DFT results

When hexagonal MnSiN₂ (space group P6₃/mmc) is calculated with HISS (remark: not the ground state), the incompressibility is 242 GPa.

We ran optB88-vdW on CdI2-type TiTe₂ (-1% equibiaxial strain in (112̄0)) and found that its mean density of states in a window of roughly ±0.2 eV centred on EF is 0.497 states/eV per atom, its average Fermi velocity is 3.654 10⁵ m/s, its E(ε) − E(0) is 1.185 meV/atom and its mean biaxial stress (tension positive) is -0.711 GPa.

We ran LDA on trigonal InAlBAs₃ (space group P3m1) (P3m1 chemical order, 50% hetero-pairs) (remark: doubtful: it includes the strain energy of another functional's geometry) and found that its E_f is 0.0 eV atom⁻¹.

We ran r²SCAN+D3(BJ) on triclinic C₆H₁₂AgN₂O₈ (space group P1̄) (-1.2% equibiaxial strain in (001)) and found that its V/N is 9 A^3/atom.

We ran GGA-PBEsol on Sr4MgZnSb4 (space group Cm) and found that its me* is 0.28 m_0.

When rhombohedral CAl₄Cl₆O (space group R3m) (pressurized to 1 GPa) is calculated with r²SCAN+D3(BJ) (remark: doubtful), the me* is 1.41 m_0.

When tetragonal Y₄ZrN₅ (space group I4/m) is calculated with r²SCAN-L, the calculated electronic band gap is 0.0 eV.

When monoclinic RbCrI₃ (space group C2/m) (FM state) is calculated with GGA-PBEsol, the highest spin moment of any atom is 3.615 Bohr magnetons.

When orthorhombic ordered Mo₀.₂₅W₀.₇₅Te₂ (space group Imm2) is calculated with rev-vdW-DF2 (remark: doubtful), the me* is 0.45 m_0.

We ran HSE on monoclinic Sc₆Bi₂SbTe₃ (space group C2/m) (-4.5% equibiaxial strain in (001)) and found that its V/N is 25 A^3/atom.

We ran r²SCAN on tetragonal FeIr₂Al₃ (space group P4/mmm) and found that its E_f is -0.8 eV atom⁻¹.

We ran SevenNet-0 (machine-learned potential) on trigonal Hf₉Cd₃CN₂ (space group P3̄m1) and found that its incompressibility is 136 GPa.

When rhombohedral AgGaS₂ (space group R3̄m) (at the lattice parameters of AgInS₂) is calculated with HSE, the calculated electronic band gap is 0.7 eV. In experiments on unstrained AgGaS2 (phase not stated), the band gap is 2.7 eV (single crystal, approximate).

When monoclinic RuNi₂Cu₅ (space group C2/m) is calculated with r²SCAN, the V/N is 12 A^3/atom.

We ran GGA-PBEsol on cubic Sc₃InO (space group Pm3̄m) and found that its mean density of states in a window of roughly ±0.2 eV centred on EF is 0.633 states/eV per atom, its polycrystalline shear modulus in the Voigt-Reuss-Hill approximation is 69.84 GPa, its Young's modulus E in the Hill approximation is 172.4 GPa, its elastic constant C11 is 197.3 GPa, its elastic constant C12 is 63.59 GPa and its elastic constant C44 is 71.90 GPa.

We ran GGA-PBEsol on rhombohedral TiNb₃CN₃ (space group R3m) (-4.5% equibiaxial strain in (101̄0)) and found that its V/N is 10 A^3/atom.

We ran PET-OMAD-S (machine-learned potential) on tetragonal In₂GaAl₂As₅ (space group I4̄m2) (at the lattice parameters of In₂GaAl₂Sb₅) and found that its elastic constant C44 is 27.27 GPa, its ν (Hill average) is 0.060, its vL (polycrystal) is 3.691 km s⁻¹, its polycrystalline transverse sound velocity is 2.525 km s⁻¹ and its θD^el is 260.4 K.

We ran TPSS on CoPt2Ni3Si6 (space group P4mm) and found that its mean density of states in a window of roughly ±0.4 eV centred on EF is 0.284 states/eV per atom.

We ran r²SCAN on K4WO5 (space group I4) (+2% biaxial strain in the (110) plane, other dimensions held) and found that its E(ε) − E(0) is 3.266 meV/atom and its mean biaxial stress (tension positive) is 1.413 GPa.

We ran rVV10 on monoclinic AgSbS₁₆F₆ (space group C2/c) (pressurized to 0.5 GPa) (remark: doubtful: two programs disagree under rVV10) and found that its me* is 2.80 m_0.

We ran r²SCAN on orthorhombic TaNb₂C (space group Cmmm) and found that its V/N is 15 A^3/atom.

When monoclinic Cu₂ZnGeS₂Te₂ (space group C2) is calculated with SevenNet-l3i5+D3(BJ) (machine-learned potential) (remark: without LO-TO splitting), the highest-frequency Γ mode without LO–TO splitting is 309 1/cm.

We ran PET-OMat-S (machine-learned potential) on tetragonal MgFePd₆ (space group P4/mmm) (under biaxial strain of +2% in the (001) plane, other dimensions fixed) and found that its E(ε) − E(0) is 10.34 meV/atom and its mean biaxial stress (tension positive) is 5.261 GPa.

When tetragonal CrSn₂O₆ (space group P4₂/mnm) is calculated with r²SCAN, the density is 6.321 g/cc, the average nearest-neighbor distance ⟨dNN⟩ is 1.951 Å, the length of lattice vector a is 4.644 Å, the cell length c is 9.391 Å and the average distance from the Cr site to its 6 nearest neighbors is 1.929 Å.